First-principles data

1. gaseous ZrHCl⁻, doublet, anion of: chlorohydridozirconium: PBE0-D3(BJ)//ωB97X-D3(BJ) ΔE_elec (quartet − doublet) 0.01 eV
2. unsupported (100) thin film of polar orthorhombic HfO2 (space group Pmn21) with a thickness of 3 metal-atom layers, indices in the a, b, c = 3.4, 5.1, 3.8 Å setting, adsorbate-free: r²SCAN+rVV10 (remark: not checked against measurements; it may have no barrier to the lower form; only metastable) fraction of the bulk polar displacement present at the slab centre, along the bulk polar direction 126 %, size of the in-plane polar shift between the cation and anion sublattices in the middle of the film 0.400 angstrom, magnitude of the out-of-plane cation–anion polar displacement at the film center 0.000 angstrom
3. AlMe2Cl adsorbed on bare NiSi(010), in the setting Pnma, whose b is the shortest axis, non-dissociative adsorption, θ = 0.89 nm⁻²: r²SCAN+rVV10 (remark: not checked against measurements; the thin slab distorts; counts from the monomer, though the vapour can be largely dimers; the surface is metastable, as it has a lower form; at best metastable, as a reacted form is lower in r2SCAN+rVV10) adsorption energy (negative if bound) -1.90 eV
4. amorphous In-Ga-Zn oxide (In:Ga:Zn = 1:1:4), Zn atom (bonded to 5 O; 3.44 Å from the defect) at an O vacancy holding one H (charge -1; as H on metal; the missing O was bonded to 1 In, 1 Ga and 2 Zn; nearest metals Zn at 1.6 Å, In at 1.6 Å, Zn at 2.1 Å, Zn at 2.4 Å and Ga at 2.9 Å): DFT-r2SCAN (remark: such values missed their lab check; a learned potential made the glass; it may ionize in a larger cell; metals trap two of the electrons, and in HSE06 such forms are almost never as stable as charge +1; the sign means little, as η is near 1) zinc-67 quadrupolar coupling C_Q 22.3 MHz, EFG asymmetry parameter η 0.92